Simulation summary

Compound; Symmetry; System; expt.; Theory; Remark; Result
trigonal ordered AlTe0.25Se0.5S0.25; #156; -; -; PBE+D3(BJ); -; "unit-cell parameter a 3.770 Å; length of lattice vector c 16.33 Å"
rhombohedral aluminium trifluoride; -; Ga_Al, 1 in 8; -; GGA-PBEsol; -; substitutional energy 3.91 eV
monoclinic In6Al2N7As; #8; -; -; DFT-LDA; -; N(E) within ~0.4 eV of EF 0.064 states/eV per atom
SnS2; I41/amd; N substituting for S, 1 in 16; undoped SnS2 (P-3m1): band gap 2.2 eV (298 K, direct); HSE06@PBE; -; "calculated maximum gap around the Fermi energy 1.670 eV; calculated HOMO-LUMO gap 1.670 eV; total magnetization of the cell 1 Bohr magnetons; largest local magnetic moment (spin contribution) 0.284 Bohr magnetons"
Au2Na; Fd-3m; neutral Na-on-Au antisite, 24-atom cell; -; r²SCAN; -; "avg. 1NN radial relaxation around the defect (+ outward, − inward) 0.007 Å; maximum host-atom displacement 0.084 Å"
ZnCdV2O7; C2; -; -; GGA-PBEsol; -; electron effective mass m* 1.87 m_e
trigonal MnHgSeTe (11-20); #156; 4.4 Å film; -; GGA-PBEsol; not the ground state; net magnetization 1.25 μB/atom
cubic FeGa (110); #221; 6.1 Å film; -; DFT-LDA; -; electron work function 4.86 eV
tetragonal CdZn2S2Se (100); #119; 4.0 Å film; -; GGA-PBEsol; -; electron affinity χ 3.57 eV
tetragonal InBi (indium monobismuthide); #129; -; -; AM05; doubtful: it includes the strain energy of another functional's geometry; formation enthalpy 0.00 eV atom⁻¹
zinc-blende Si0.5Ge0.5 (110); #216; 3.9 Å film, hydrogen-capped; -; GGA-PBE; -; electron affinity χ 2.57 eV
monoclinic TiPtSe2Te2; #6; sheet, 2 layers; -; r²SCAN+D3(BJ); -; energy of cleavage 0.45 J/m2
orthorhombic ordered Ge1.5Si1.5N4; #44; neutral O_i, 28-atom cell, from the pure elements; -; PBE+D3(BJ); doubtful: it includes the strain energy of another functional's geometry; formation energy E_f 1.72 eV
Cd9ZnHg2S12; Cm; -; -; r²SCAN+D4; doubtful: it includes the strain energy of another functional's geometry; formation enthalpy -0.74 eV atom⁻¹
rhombohedral ordered Sc0.5Al0.5N; #160; neutral Vac_Al, 28-atom cell; -; r²SCAN; -; "avg. 1NN radial relaxation around the defect (+ outward, − inward) 0.399 Å; maximum host-atom displacement 0.468 Å"
L10 AuAg; P4/mmm; (110) surface, 10.3 Å film; -; MACE-MPA-0 (machine-learned potential); -; surface formation energy 0.83 J/m2
orthorhombic YVSi2; #26; -; -; GGA-PBEsol; doubtful; N(E) within ~0.2 eV of EF 0.424 states/eV per atom
β-Ga2O3; C2/m; (100) surface, 17.9 Å film; -; CHGNet 0.3.0 (machine-learned potential); -; surface formation energy 0.26 J/m2
tetragonal Cd3SSe2 (100); #119; 8.6 Å film; -; GGA-PBEsol; -; calculated minimum direct band gap 1.383 eV
monoclinic TaNbC; #12; P_C, under +1.5% of biaxial strain in the (11-20) plane, 1 in 8; -; PET-MAD-S 1.6 (machine-learned potential); -; substitutional energy 1.03 eV
monoclinic Pd2Ni3 (001); #12; 10.9 Å film; -; GGA-PBEsol; -; "N(E) within ~0.2 eV of EF 1.667 states/eV per atom; spin polarization around the Fermi energy -80.58 %; largest local magnetic moment (spin contribution) 0.876 Bohr magnetons"
Ag; Fm-3m; (001) surface, 6.2 Å film; -; DFT-LDA; -; N(E) within ~0.2 eV of EF 0.363 states/eV per atom
hexagonal MoC (molybdenum monocarbide); #194; (10-10) surface, 12.6 Å film; -; GGA-PBE; -; "mean NN distance 2.158 Å; slab thickness d between the centres of the outermost atoms 11.21 Å; shortest nearest-neighbor distance 2.086 Å"
β-copper(I) gallium oxide (100); -; 13.3 Å film; -; GGA-PBEsol; -; electron affinity χ 4.82 eV
cubic CsRbScTlCl6; #216; -; -; rSCAN; -; calculated band gap 3.56 eV
rhombohedral Ta2Nb2C3 (11-20); #160; 4.7 Å film; -; GGA-PBEsol; -; N(E) within ~0.2 eV of EF 0.634 states/eV per atom
CdTiBr6; -; sheet; -; AM05; -; ionization potential (IP) 6.92 eV
BAs (boron monoarsenide); -; Al_B in a sheet, 1 in 16; -; GGA-PBE; -; "calculated maximum gap around the Fermi energy 1.109 eV; calculated HOMO-LUMO gap 1.109 eV"
trigonal GeSi11; #156; neutral Si_Ge, 48-atom cell; -; HSEsol; -; "calculated maximum gap around the Fermi energy 0.906 eV; calculated HOMO-LUMO gap 0.906 eV"
Nb2VSn; Ama2; -; -; PET-MAD-S 1.6 (machine-learned potential); -; volume 17.5 Å3/atom
hexagonal AgIn (11-20); #187; 9.5 Å film; -; GGA-PBEsol; -; "mean NN distance 2.807 Å; slab thickness d between the centres of the outermost atoms 8.340 Å; shortest nearest-neighbor distance 2.766 Å"
hexagonal LaHg2; #191; -; -; DFT-LDA; -; calculated band gap 0.00 eV